Simulation summary

Calculations on O-doped wurtzite Al₀.₆₇Sc₀.₃₃N with O on 6.25% of anion sites and charge-compensating vacancies on 2.08% of cation sites (unstressed, disorder represented by a single Al₃₁Sc₁₆N₄₅O₃ quasirandom cell) with r2SCAN (remark: the same calculation in r2SCAN+rVV10 missed its lab check) yield an optical permittivity perpendicular to c of 4.82 and an optical permittivity along c of 5.00.
With transition-state theory on r2SCAN+rVV10, we obtain for the reaction Mo(PhEt)2 → Mo(PhEt)* + PhEt* (Mo(PhEt)2 = bis(ethylbenzene)molybdenum) at a full inhibitor layer of bis(dimethylamino)dimethylsilane (bound by SiMe2(NMe2)2 → SiC6H17N2* + ½ H2; 2.0 per nm²) on clean Mo(110) (surface cell area 1.54 nm², p = 10 Pa) (remark: not checked against measurements; a higher saddle may lie on the way; from a constrained structure, not a true saddle; the inhibitors move aside, over an unknown barrier; with estimated vibrations) a log10 of the prefactor of the reaction from the adsorbed state in s⁻¹ (250 °C) of 13.7 and a log10 of the rate constant of the reaction from the adsorbed state in s⁻¹ (250 °C) of -21.2.
Calculations on an O vacancy with added 2 F (charge 0; 1.3 Å into the amorphous InGaZnO4 from the interface; nearest its centre are F at 1.1 Å, F at 1.3 Å and In at 2.3 Å) in a stack of a-SiO₂-coated a-InGaZnO₄ with PBEsol on HSE06 geometries (remark: atoms' shifts narrowly missed their lab check; one small model of the interface) yield an initial-state Zn 2p binding-energy shift caused by the defect (one atom 3.0 Å from the defect's centre) of -0.49 eV, an initial-state O 1s binding-energy shift caused by the defect (one atom 3.1 Å from the defect's centre) of 0.11 eV, an initial-state O 1s binding-energy shift caused by the defect (one atom 3.3 Å from the defect's centre) of 0.14 eV, an initial-state O 1s binding-energy shift caused by the defect (mean over 2 atoms 3.4 Å from the defect's centre, the lower in value of 2 sorts there) of -0.10 eV, an initial-state O 1s binding-energy shift caused by the defect (one atom 3.4 Å from the defect's centre, the higher in value of 2 sorts there) of -0.02 eV and an initial-state O 1s binding-energy shift caused by the defect (one atom 3.6 Å from the defect's centre) of 0.04 eV.
Calculations on the reaction Cu(acac)* + H* → Cu* + Hacac* on Al-terminated θ-CuAl2(001) (Hacac: acetylacetone (enol), acac: acetylacetonate) with rev-vdW-DF2 yield a Cu-O distance in the transition state (breaking bond) of 2.64 Å, a O-H distance in the transition state (forming bond) of 1.27 Å, a magnitude of the transition state's imaginary frequency (rigid slab) of 1247 cm-1, a net Bader charge on the adsorbate in the transition state of -3.19 e and a zero-point correction to the forward barrier of -0.05 eV.
Calculations on SiCl₄ adsorbed on the clean adatom–rest-atom reconstructed Si(111)-(2×2) surface (molecular adsorbate, areal density 0.65 nm⁻²) with ωB97M-V//r2SCAN+rVV10 (remark: the same calculation in r2SCAN+rVV10 missed its lab check; at best metastable, as a reacted form is lower in r2SCAN+rVV10) yield an adsorption energy (negative if bound) of -0.60 eV.
With ωB97M-V//ωB97X-D3(BJ), we obtain for MoO₂Br₂⁺ → MoOBr₂⁺ + O (gas phase) (remark: not checked against measurements) a dissociation energy at 0 K of 3.88 eV.
Calculations on Al(CH3CH(CH3)O)(N(CH3)2) adsorbed on Al-terminated Al3Ti(110) with rev-vdW-DF2 yield a shortest bond from adsorbate Al to surface Ti of 2.56 Å, a shortest bond from adsorbate Al to surface Al of 2.75 Å, a shortest bond from adsorbate O to surface Al of 2.00 Å, a shortest bond from adsorbate N to surface Al of 2.16 Å, a C-C bond length within the adsorbate of 1.52 Å and a Al-O bond length within the adsorbate of 1.84 Å.
With LDA, we obtain for Pca21-phase Hf₀.₅Zr₀.₅O₂ doped with 12.5% Gd and 6.25% Ti (cation-site basis) and containing 3.12% compensating O vacancies (O-site basis) (σ = 0, Hf₁₃Zr₁₃Gd₄Ti₂O₆₂ SQS (one configuration), monodomain, direction 1 = longest axis, direction 3 = +P defined from the fluorite structure) (remark: not checked against measurements; the polar phase is strongly distorted) an elastic constant C11 of 355 GPa, an elastic constant C22 of 394 GPa, an elastic constant C33 of 385 GPa, an elastic constant C23 of 137 GPa, an elastic constant C13 of 121 GPa and an elastic constant C12 of 153 GPa.
With PBE0-D3(BJ), we obtain for gaseous ScCl2(OiPr) a Sc-Cl distance (centre to ligand) of 2.305 Å, a Sc-O distance (centre to ligand) of 1.815 Å, an intrinsic atomic orbital charge on the central Sc of 1.35 e and a Bader charge on the central Sc of 2.04 e.
Calculations on AlB2 in P6/mmm with r2SCAN+SOC (remark: not checked against measurements) yield a Fermi surface area summed over both spins of 33.4 Å⁻², a mean Fermi velocity of 15.8 ×10⁵ m/s and a density of states at the Fermi level of 0.117 states/(eV atom).
Calculations on full-Heusler LiRhGa₂ (at the r2SCAN equilibrium geometry) with r2SCAN+SOC + Boltzmann transport with a constant mean free path (remark: not checked against measurements) yield a transverse orbital magnetoresistance Δρ/ρ (averaged over three axes, with field times mean free path at 100 T nm) of 0.37 %, a transverse orbital magnetoresistance Δρ/ρ (averaged over three axes, with field times mean free path at 1000 T nm) of 14 %, a longitudinal orbital magnetoresistance Δρ/ρ (averaged over three axes, with field times mean free path at 100 T nm) of 0.23 % and a longitudinal orbital magnetoresistance Δρ/ρ (averaged over three axes, with field times mean free path at 1000 T nm) of 10 %.
With HSE06, we obtain for Zr replacing Mo (ZrMo) in 2H-MoSe₂ in P6₃/mmc (remark: less sure for a partly filled d or f shell; a lower state may be missing) a transition level above valence band (0/-1) of 0.25 eV and a transition level below conduction band (0/-1) of 1.17 eV.
With PBE0-D3(BJ)//ωB97X-D3(BJ), we obtain for the reactant complex of the gas-phase abstraction AlCl3 + SiCl3 → AlCl2 + SiCl4 (doublet) (remark: not checked against measurements) an enthalpy at 298 K relative to the separated reactants of -42.8 kJ/mol.
With r2SCAN-D4//ωB97X-D3(BJ), we obtain for gaseous GeH(SiH3) (name: hydrido(silyl)germanium) (remark: not checked against measurements) an adiabatic ionization energy (the cation is rearranged) of 7.97 eV, a vertical electron affinity of 1.66 eV, an adiabatic electron affinity of 1.79 eV and an anion vertical detachment energy of 1.85 eV.
With r2SCAN+rVV10, we obtain for the reaction CH3* + H* → CH4(g) (recombinative desorption) at two neighbouring top atoms (Ga-CH3 and Ga-H) on In₀.₂₅Ga₀.₇₅N(0001) with co-adsorbed H on surrounding sites (θ(H) = 3/4, in-plane cell area 1.11 nm²) (remark: this method missed its lab check on barriers; one random arrangement of the alloy) an activation barrier of 2.46 eV and a reverse barrier (from the adsorbed products) of 0.65 eV.
With vdW-DF2, we obtain for ZrBr₄ on clean Cu(111) (molecular adsorbate, areal density 1.14 nm⁻²) (remark: the same calculation in r2SCAN+rVV10 missed its lab check) an adsorption energy (negative if bound) of -0.40 eV.
With RPBE on rescaled rev-vdW-DF2 geometries, we obtain for Mg in place of one Si atom 2.7 Å below the Si-terminated IrSi(011) surface (axes b < a < c) (remark: the same calculation in rev-vdW-DF2 missed its lab check on pure metals) a substitution energy (Mg taken from solid Mg, Si returned to solid Si) of 1.21 eV.
Calculations on the removal of one chlorine atom from an isolated SbFCl₂ molecule to leave SbFCl with CCSD(T)//ωB97X-D3(BJ) (remark: not checked against measurements) yield a bond dissociation energy at 0 K of 3.48 eV.
With r2SCAN with semicore states, we obtain for the 36 Zn atoms in amorphous mixed oxide of indium, gallium and zinc in the atomic proportions 5:1:6 (defect-free quenched configuration #4) (remark: such values missed their lab check; a learned potential made the glass) a mean size of the quadrupole coupling C_Q of ⁶⁷Zn (over all) of 20.7 MHz, a mean size of the quadrupole coupling C_Q of ⁶⁷Zn (over the 28 bonded to 4 O) of 21.1 MHz and a mean size of the quadrupole coupling C_Q of ⁶⁷Zn (over the 8 bonded to 5 O) of 19.3 MHz.
With r2SCAN, we obtain for an O atom (bonded to 1 In, 2 Ga and 1 Zn; 2.93 Å from the defect) at an O vacancy holding one H (charge -1; as H on metal; the missing O was bonded to 3 In; nearest metals In at 1.9 Å, In at 1.9 Å, In at 2.0 Å, Zn at 2.9 Å and Ga at 3.5 Å) in a-InGaZnO₄ cooled at a rate of 3 × 10¹² K/s (remark: not checked against measurements; a learned potential made the glass; metals trap two of the electrons, and in HSE06 such forms are almost never as stable as charge +1; includes a lasting rearrangement of the glass; without the cell's charged background, about 0.2 eV higher per unit of positive charge; with the core hole its sign may differ) an initial-state O 1s binding-energy shift (relative to its element's mean in the defect-free film) of 0.14 eV and an initial-state O 1s binding-energy shift (relative to the same atom without the defect) of 0.06 eV.
With r2SCAN ΔSCF on r2SCAN+rVV10 geometries, we obtain for an I atom (in H2ISi; bonded to Si, and to Ta of the surface) of reacted SiH2I2 (split into H2ISi (on Ta) and I (on Ta)) on bare cubic TaN(100), distorted (coverage 0.65 per nm²) (remark: not checked against measurements; the thin slab distorts; the surface is metastable, as it has a lower form; the slab is probably too thin, so it may be 0.4 eV off; other products may be lower) a core-level I 3d5/2 binding-energy shift (relative to I bonded to Si in gaseous SiH2I2, after adding the adsorbate-free surface's work function) of -2.98 eV, an initial-state part of the I 3d5/2 shift (relative to I bonded to Si in gaseous SiH2I2, after adding the adsorbate-free surface's work function) of -0.72 eV and a final-state (screening) part of the I 3d5/2 shift (relative to I bonded to Si in gaseous SiH2I2, after adding the adsorbate-free surface's work function) of -2.26 eV.
Calculations on ε-NiIn in P6/mmm (r2SCAN structure) with LAK + Boltzmann transport with a constant mean free path (remark: the same calculation in r2SCAN missed its lab check; so anisotropic that a polycrystal's value can lie far from the mean) yield an apparent carrier density from the size of the mean Hall coefficient at 295 K of 1.16 ×10²² cm⁻³ and a Hall mobility at 295 K per nm of mean free path of 3.94 cm²/(V s).
With ωB97X-D3(BJ), we obtain for gaseous NFBr2⁺ (doublet, cation of: dibromofluoroamine) a harmonic wavenumber (mode 1 of 6 in ascending order) of 138 cm-1, a harmonic wavenumber (mode 2 of 6 in ascending order) of 196 cm-1, a harmonic wavenumber (mode 3 of 6 in ascending order) of 333 cm-1, a harmonic wavenumber (mode 4 of 6 in ascending order) of 442 cm-1, a harmonic wavenumber (mode 5 of 6 in ascending order) of 898 cm-1 and a harmonic wavenumber (mode 6 of 6 in ascending order) of 1142 cm-1.
With HSE06 + one-dimensional multiphonon theory, we obtain for Mg on Hf's site in monoclinic HfO2 in P21/c (net spin 0 μB at charge 0 and 1 μB at charge -1) (remark: one charge is never the lowest (negative U); the carrier changes its orbital on the way; one vibration describes it poorly; the host also self-traps holes; other routes probably dominate; such values missed their lab check badly, and real capture can be far faster) a direct multiphonon capture cross-section at 300 K (hole capture at charge -1) of 1.6e-21 cm², a direct multiphonon capture cross-section at 450 K (hole capture at charge -1) of 7.3e-19 cm², a direct multiphonon capture coefficient at 300 K (hole capture at charge -1) of 1e-14 cm³/s and an activation energy of the capture cross-section near 300 K (hole capture at charge -1) of 0.47 eV.
Calculations on tetragonal (P42/nmc) Hf₀.₅Zr₀.₅O₂ co-doped with 6.25 at.% Lu and 6.25 at.% Ta (cation basis) (unstressed, disorder represented by a single Hf₁₄Zr₁₄Lu₂Ta₂O₆₄ quasirandom cell) with r2SCAN+rVV10 (remark: not checked against measurements) yield a Hill bulk modulus of 184 GPa and a Hill shear modulus of 59 GPa.
Calculations on the etch step (*O)2SiF2 + HCl(g) + H2O(g) → (*O)SiClF2 + *OH + H2O(g) (HCl breaking the Si-O back bond, with H2O as the proton's relay; once the site has reacted with 1 HF) on α-cristobalite SiO2(101) with 4.9 single silanols per nm² (1.63 nm² cell) with r2SCAN+rVV10 (remark: the saddle covers only a later part of the step; the saddle covers only part of the step) yield a zero-point correction to the activation barrier (from the start of the path) of 0.06 eV and a zero-point correction to the transition-state energy (relative to the separated reactants) of 0.22 eV.
With HSE06 on r2SCAN geometries, we obtain for an O atom (bonded to 3 In; 3.17 Å from the defect) at an O vacancy (charge 0; the missing O was bonded to 3 In; nearest metals In at 1.6 Å, In at 2.0 Å, In at 2.3 Å, In at 3.6 Å and In at 3.6 Å) in amorphous In-Zn-O with In:Zn = 2:1 (remark: such values missed their lab check; a learned potential made the glass; it may ionize in a larger cell) a quadrupole coupling C_Q of ¹⁷O of -3.99 MHz.
With B3LYP-D4/C-PCM with no outer waters, we obtain for aqueous [Sn(NH2OH)(OH)4(H2O)] (distorted octahedral, singlet, ligand bound by 1 amine N, protonated at O on N; ligand, in any protonation state: hydroxylamine) a bond length from Sn to the ligand's amine N of 2.305 Å, a shortest bond length from Sn to hydroxide of 2.029 Å, a longest bond length from Sn to hydroxide of 2.050 Å and a bond length from Sn to water of 2.346 Å.
Calculations on germanium dangling bond with two Ge neighbors and one O neighbor, near the interface between Ge(001) and Al₂O₃ (0.3 Å into the Ge from interface 2, the lower (001) face of Ge against Al2O3, total charge 0, reaction: Ge• + H2 → Ge-H + H) with HSE06 (remark: one path at one site in one model; the released atom ends up bonded, not free; an end point may not be fully relaxed; the path dips below its start; not checked against measurements) yield an energy of the initial state relative to the neutral dangling bond alone and H2 in the gas of 0.37 eV.
With r2SCAN ΔSCF on r2SCAN+rVV10 geometries, we obtain for a surface Ru atom (bonded to H, 6 Al and 4 Ru, and to C of the adsorbate; 0.1 Å above the adsorbate-free surface's top heavy atom) beside reacted SiHMe3 (split into C2H6Si (on Ru), H (on Ru) and CH3 (on Ru)) on clean RuAl(110) surface (coverage = 1.00/nm2) (remark: its lab check passed, but had no case like this; its calibration, in a metal, may not carry over; other products may be lower) a core-level Ru 3d5/2 binding energy (from the Fermi level, calibrated to one measured line) of 278.80 eV.
With transition-state theory on r2SCAN+rVV10, we obtain for the reaction Si-N + H2 → Si-H + H-N of one molecule with one Si-N bond in hydrogenated amorphous silicon nitride (a-SiN:H, 20 at.% H, Si₄₄N₆₂H₂₆ supercell) (for one representative 1.8 Å Si–N bond, attacked Si coordinated by 4 N, leaving N by 3 Si, at 113° and 140° to the breaking bond) (remark: not checked against measurements; the glass is a bond-switching model; no tunnelling or back reaction) a log10 of the prefactor in s⁻¹ (including the zero-point term, 900 °C) of 11.6.
With rev-vdW-DF2, we obtain for the band of the antisymmetric N-C stretch of CH3 bonded to N (mixed with the skeletal bend at Hf bonded to three N and O; 3 modes per cell) at the reacting site after the step O-H* + Hf(NMe2)4 → O-Hf(NMe2)3* + HNMe2 on Ge(100)-(2×1), with one OH and one H on each dimer, and every OH on the same side of the row (1.3 nm² cell) (remark: the product may have lower forms) a harmonic wavenumber (intensity-weighted mean) of 1146 cm-1.